First-principles data

formula, symmetry, system, method, remark, result
BN, "F-43m, No. 216", "N antisite on the B site, ground-state structure at each charge state q", DD-r²SCAN, not checked against measurements, "(0/+1) thermodynamic transition level above the valence band edge 3.29 eV; pressure coefficient of the (+1/0) transition level relative to the valence band maximum 3 meV/GPa; pressure coefficient of the (+1/0) transition level relative to the conduction band, as depth below the CBM 1 meV/GPa"
monoclinic As2Se3, "P21/c, No. 14", "Se-site Ge, Wyckoff position 4e, coordinated by 2 As at 2.43 Å on average", G₀W₀@r²SCAN + r²SCAN+rVV10 relaxation energies, not converged with the cell's size; not checked against measurements, (0/+2) thermodynamic transition level above the valence band edge 0.57 eV; (-1/0) thermodynamic transition level above the valence band edge 1.40 eV
beta-Si3N4, -, "N-site As, nitrogen site having 3 silicon neighbours, mean distance 1.73 Å, excess of spin-up over spin-down worth 0 μB at charge +2 and 1 μB at charge +1", DFT (r2SCAN), one charge is never the lowest (negative U); this method missed its lab check, (+1/+2) thermodynamic transition level above the valence band edge 0.98 eV; (+1/+2) thermodynamic transition level below the conduction band edge 4.01 eV
quartz (SiO2), "P3221, No. 154", Si-site Sc, hybrid DFT (HSE06), not converged with the cell's size; less sure for a partly filled d or f shell; a charge may not be stable; the carriers may be the host's own; the host's gap may be too narrow; not checked against measurements, (+2/+3) thermodynamic transition level above the valence band edge 0.14 eV; (+2/+3) thermodynamic transition level below the conduction band edge 7.68 eV
α-AlF3, R-3c, S on F's site, DD-RSH-CAM, the host's gap may be too wide; this method missed its lab check, (+1/+2) thermodynamic transition level above the valence band edge 5.47 eV; (+1/+2) thermodynamic transition level below the conduction band edge 10.05 eV; (0/+1) thermodynamic transition level above the valence band edge 6.96 eV; (0/+1) thermodynamic transition level below the conduction band edge 8.56 eV; (-1/0) thermodynamic transition level above the valence band edge 9.77 eV; (-1/0) thermodynamic transition level below the conduction band edge 5.75 eV
lead interstitial in amorphous InGaZnO4, -, "most stable site in each amorphous cell, cell-averaged", r²SCAN+rVV10 on r²SCAN geometries, not checked against measurements; a learned potential made the glass; inside a band, (+2/+4) thermodynamic transition level above the valence band edge -0.05 eV
m-HfO2, -, "Hf-site Ag, net spin moment: 0 μB for charge +1, 1 μB for charge 0", DFT (r2SCAN), one charge is never the lowest (negative U); this method missed its lab check, (0/+1) thermodynamic transition level above the valence band edge 0.46 eV; (0/+1) thermodynamic transition level below the conduction band edge 4.12 eV
Y substituting for Hf in free-standing monolayer 1T-HfS2, -, -, dielectric-dependent range-separated hybrid r²SCAN, depends on the cell's size; such values missed their lab check, (0/+1) thermodynamic transition level above the valence band edge 0.42 eV; (0/+1) thermodynamic transition level below the conduction band edge 2.64 eV; ε(+1/0) − E_vac -7.08 eV
zinc-blende Ge0.5Si0.5, "F-43m, No. 216", Ru interstitial, r²SCAN with HSE06 band edges, a lower state may be missing; less sure for a partly filled d or f shell, (0/+1) thermodynamic transition level above the valence band edge 0.16 eV; (0/+1) thermodynamic transition level below the conduction band edge 0.94 eV
2H-MoS2, P63/mmc, Ge on Mo's site, r²SCAN+rVV10 with HSE06 band edges, -, (-1/0) thermodynamic transition level above the valence band edge 0.36 eV; (-1/0) thermodynamic transition level below the conduction band edge 1.11 eV; (-2/-1) thermodynamic transition level above the valence band edge 0.86 eV; (-2/-1) thermodynamic transition level below the conduction band edge 0.61 eV
tetragonal rutile SnO2, -, "pair made of O-site N and an O monovacancy, ground-state structure at each charge state q", hybrid DFT (HSE06), not checked against measurements, "(+1/+2) thermodynamic transition level above the valence band edge 1.39 eV; pressure coefficient of the (+2/+1) transition level relative to the valence band maximum -5 meV/GPa; pressure coefficient of the (+2/+1) transition level relative to the conduction band, as depth below the CBM 60 meV/GPa"
AlN, -, "pair made of Al-site Zn and the H interstitial, ground-state structure at each charge state q", DFT (r2SCAN), the pair may not be bound; not checked against measurements, "(-2/0) thermodynamic transition level above the valence band edge 3.47 eV; pressure coefficient of the (0/-2) transition level relative to the valence band maximum 0 meV/GPa; pressure coefficient of the (0/-2) transition level relative to the conduction band, as depth below the CBM 42 meV/GPa"
Mo-site Rh in free-standing 2H-MoSe2 single layer, -, -, r²SCAN+rVV10, such values missed their lab check, (+1/+2) thermodynamic transition level above the valence band edge -0.35 eV; (+1/+2) thermodynamic transition level below the conduction band edge 1.92 eV; ε(+2/+1) − E_vac -5.93 eV; (0/+1) thermodynamic transition level above the valence band edge 0.48 eV; (0/+1) thermodynamic transition level below the conduction band edge 1.09 eV; ε(+1/0) − E_vac -5.10 eV
GaN, -, Ga-site Hf, HSE06 + a hydrogenic model with r²SCAN's band mass, "spin-orbit coupling matters here, and is left out; less sure for a partly filled d or f shell; the host's gap may be too narrow; this method missed its lab check", (0/+1) thermodynamic transition level above the valence band edge 3.19 eV; (0/+1) thermodynamic transition level below the conduction band edge 0.03 eV
diamond cubic Si, Fd-3m, "B on Si's site next to interstitial Si, in its lowest form at each charge", DD-r²SCAN, -, "(-1/+1) thermodynamic transition level above the valence band edge 0.84 eV; pressure coefficient of the (+1/-1) transition level relative to the valence band maximum 14 meV/GPa; pressure coefficient of the (+1/-1) transition level relative to the conduction band, as depth below the CBM -31 meV/GPa"
GeSi3, P-4m2, "Re on Ge's site, an ordered alloy", r²SCAN with HSE06 band edges, "spin-orbit coupling matters here, and is left out; less sure for a partly filled d or f shell; this method missed its lab check", (-1/0) thermodynamic transition level above the valence band edge 0.34 eV; (-1/0) thermodynamic transition level below the conduction band edge 0.59 eV
Mo-site Te in free-standing 2H-MoTe2 single layer, -, -, r²SCAN+rVV10, such values missed their lab check, (+1/+2) thermodynamic transition level above the valence band edge -0.54 eV; (+1/+2) thermodynamic transition level below the conduction band edge 1.71 eV; ε(+2/+1) − E_vac -5.62 eV; (0/+1) thermodynamic transition level above the valence band edge 0.07 eV; (0/+1) thermodynamic transition level below the conduction band edge 1.10 eV; ε(+1/0) − E_vac -5.01 eV
ordered Hf0.5Zr0.5O2, "P-1, No. 2", "O-site N, ordered alloy, Wyckoff 2i, site environment 1 Hf + 2 Zr + 1 O, d_avg = 2.20 Å", G₀W₀@r²SCAN + r²SCAN relaxation energies, the host's gap may be too narrow; not converged with the cell's size; not checked against measurements, (0/+2) thermodynamic transition level above the valence band edge 1.89 eV; (-1/0) thermodynamic transition level above the valence band edge 2.08 eV
YAG (Al5Y3O12), -, Mo interstitial, hybrid DFT (HSE06), a lower state may be missing; less sure for a partly filled d or f shell; the host's gap may be too narrow; this method missed its lab check, (+4/+5) thermodynamic transition level above the valence band edge 1.37 eV; (+4/+5) thermodynamic transition level below the conduction band edge 4.92 eV; (+3/+4) thermodynamic transition level above the valence band edge 2.64 eV; (+3/+4) thermodynamic transition level below the conduction band edge 3.66 eV; (+2/+3) thermodynamic transition level above the valence band edge 3.93 eV; (+2/+3) thermodynamic transition level below the conduction band edge 2.36 eV
3C-SiC, F-43m, interstitial Mn, hybrid DFT (HSE06), a lower state may be missing; less sure for a partly filled d or f shell; this method missed its lab check, (+1/+2) thermodynamic transition level above the valence band edge 1.43 eV; (+1/+2) thermodynamic transition level below the conduction band edge 0.80 eV
alpha-Al2O3, -, "Ir interstitial, net magnetization 0 μB (q = +3), 1 μB (q = +2), metastable geometry for q = +2", HISS, the same atoms are lower as another defect; this method missed its lab check, (+2/+3) thermodynamic transition level above the valence band edge 5.28 eV; (+2/+3) thermodynamic transition level below the conduction band edge 4.16 eV
ordered Ga0.125Al0.875N, "Cm, No. 8", "Al-site Mo, ordered alloy, Wyckoff position 4b, coordinated by 4 N at an average distance of 1.89 Å", hybrid DFT (HSE06), less sure for a partly filled d or f shell; the host's gap may be too narrow, (+2/+3) thermodynamic transition level above the valence band edge 0.97 eV; (+2/+3) thermodynamic transition level below the conduction band edge 4.26 eV; (+1/+2) thermodynamic transition level above the valence band edge 1.59 eV; (+1/+2) thermodynamic transition level below the conduction band edge 3.64 eV; (0/+1) thermodynamic transition level above the valence band edge 3.68 eV; (0/+1) thermodynamic transition level below the conduction band edge 1.54 eV
tetragonal TiBaO3, -, Ti-site Ga, hybrid DFT (HSE06), the perfect host is probably unstable at 0 K; the host's gap is unsure; not checked against measurements, (-1/+1) thermodynamic transition level above the valence band edge 0.39 eV; (-1/+1) thermodynamic transition level below the conduction band edge 2.98 eV
rhombohedral Sb2Te3, R-3m, "B on Te's site, on the 6c site with 3 Sb neighbours at a mean 3.00 Å", r²SCAN+rVV10 with HSE06 band edges, "an unsure finite-size correction; spin-orbit coupling matters here, and is left out; a charge may not be stable; this method missed its lab check", (-3/-2) thermodynamic transition level above the valence band edge 0.36 eV; (-3/-2) thermodynamic transition level below the conduction band edge 0.07 eV